First-principles data

We ran HSE06 hybrid DFT on a gallium monovacancy neighboring an indium-on-gallium substitution in wurtzite gallium nitride (charge 0, spin 3/2, about Cs symmetry, nucleus: Ga with 4 N at 1.92 to 1.95 Å, 5.2 Å from the atom with the most spin, mean of 2 alike) (remark: the isotropic part lacks core polarization) and found that its isotropic hf interaction constant a of ⁶⁹Ga is -32.8 MHz and its Ga-69 dipolar hyperfine constant A_dip (A∥ = A_iso + 2A_dip) is 0.27 MHz. We ran HSE06 hybrid DFT on interstitial lithium neighboring a zinc-on-gallium substitution in β-gallium oxide (charge +1, spin 1/2, on the Ga site with 4 O at a mean 1.84 Å, about C1 symmetry, nucleus: Ga with 4 O at 1.81 to 1.90 Å, 1.9 Å from the atom with the most spin) (remark: the isotropic part lacks core polarization) and found that its isotropic hf interaction constant a of ⁶⁹Ga is -58.9 MHz and its Ga-69 dipolar hyperfine constant A_dip (A∥ = A_iso + 2A_dip) is -0.90 MHz.